Calculated properties

Formula & Symmetry & Case & lab value & Theory & Remark & ΔE_f [eV atom⁻¹] \\
\hline
Cu₆PdRhN₂ & P4/mmm & SL with (m, n) = (2, 2) & - & LDA & doubtful: it includes the strain energy of another functional's geometry & 0.14 \\
ZrVSiGe & Pmm2 & - & - & PBEsol & - & -0.38 \\
CoNiTa₄ & P4/mmm & SL with (m, n) = (1, 1) & - & revTPSS & doubtful: it includes the strain energy of another functional's geometry & 0.38 \\
ordered Ta₀.₅Nb₀.₅Re & C2/m & - & - & PBEsol & - & -0.17 \\
Th₂Sn₃Bi₃ & R-3m & SL with (m, n) = (1, 1) & - & PBEsol & - & -0.45 \\
ordered Sn₀.₅Ge₀.₅Se & Cmc2₁ & - & - & PET-OMAD-S (machine-learned potential) & - & -0.33 \\
TaNbW2C2N2 & Pmm2 & 1 + 1 superlattice & - & SCAN & doubtful: it includes the strain energy of another functional's geometry & -0.67 \\
TiVGe₂Si₂ & P2 & SL with (m, n) = (2, 2) & - & PBE & - & -0.36 \\
ordered PtS₀.₇₅SeTe₀.₂₅ & P3m1 & - & - & PBE+D3(BJ) & - & 0.03 \\
Ba2ZnMoO6 & Fm-3m & - & - & PBEsol & doubtful: it includes the strain energy of another functional's geometry & -2.42 \\
HfTiZr2N4 & P-6m2 & 3 + 3 superlattice & - & PET-OMAD-S (machine-learned potential) & - & -1.88 \\
NbS₂ & - & sheet & - & LDA & doubtful: it includes the strain energy of another functional's geometry & -1.18 \\
ordered Zn₀.₅Cd₀.₅Se & P3m1 & - & - & PBE+D3 & doubtful: it includes the strain energy of another functional's geometry & -0.63 \\
SrNaInHg & P4/mmm & 2 + 2 superlattice & - & r²SCAN & - & -0.36 \\
Zr4CN3 & C2/m & - & - & MS2 & doubtful: it includes the strain energy of another functional's geometry & -1.68 \\
ordered Cs₀.₅Rb₀.₅SnBr₃ & P4/mmm & SL with (m, n) = (1, 1) & - & LDA & - & -1.46 \\
ZrCl4 & P2/c & - & formation enthalpy = -230 kcal/mol (298 K) & LDA & - & -2.07 \\
WSSe & - & sheet & - & PET-OMat-S (machine-learned potential) & doubtful: it includes the strain energy of another functional's geometry & -0.68 \\
ZrTiN & Pmn2₁ & - & - & PBE & - & -1.23 \\
ordered Cs₀.₅Rb₀.₅CuS₂ & Amm2 & SL with (m, n) = (3, 3) & - & r²SCAN & - & -0.69 \\
TaNbCN & Pm & - & - & MACE-MPA-0 (machine-learned potential) & - & -0.65 \\
LaCo2Ge2 & I4/mmm & - & - & PBE & - & -0.59 \\
ordered ZnS₀.₅Te₀.₅ & P-4m2 & - & - & LAK & doubtful: it includes the strain energy of another functional's geometry & -0.76 \\
Pd₄SnPbGe₂ & Pm & SL with (m, n) = (1, 1) & - & r²SCAN & - & -0.40 \\